Simulation summary

compound & symmetry & system & theory & remark & quadrupole coupling eQVzz/h of ⁷⁵As [MHz] & net spin on the atom (in its Voronoi cell) [electrons] \\
\hline
zinc-blende GaAs & F-43m & As on Ga's site next to O on As's site, charge 0, spin 1/2, about C3v symmetry, nucleus: As with 4 Ga at 2.45 to 2.51 Å, 4.54 Å from the atom with the most spin, mean of 6 alike & DD-PBE0 on HSE06 geometries & this charge is never the stable one; the cell is far too small for this state & -28.0 & 0.014 \\